Zr3WRe5 (space group R-3), (2-1-13) surface by r2SCAN meta-GGA → specific surface energy 3.04 J/m^2